Nb7O42Rb4Ti4TlZr7 (P1) was studied in HSE06, where its E_form equals -3.0 eV per atom.
Within r2SCAN+rVV10, O9Os3Tl (P6/mmm) is found to have an E_form of -1.1 eV per atom.
ZrCl2 (P63/mmc) was studied in HSE06+D3, where its E_form equals -1.9 eV per atom. As measured, ZrCl2 (phase not stated) has a formation enthalpy of -120 kcal/mol, or -1.73 eV/atom (single crystal, 298.15 K).
brannerite-type CdO6V2 was studied in r2SCAN+U, where its E_form equals -2.2 eV per atom.
Co2Ge5Li3Ni3ScTi4 (P1) was studied in r2SCAN+rVV10, where its E_form equals -0.6 eV per atom.
MoReSi2 (P-6m2) was studied in r2SCAN, where its E_form equals -0.3 eV per atom.
Ruddlesden-Popper Ca3O7Ti2 was studied in HSEsol, where its E_form equals -3.3 eV per atom. Measurements on it find a formation enthalpy of -3950.5 kJ/mol, or -3.412 eV/atom (298 K).
Ba7Zr6TiO21 (R-3) was studied in r2SCAN, where its E_form equals -3.6 eV per atom.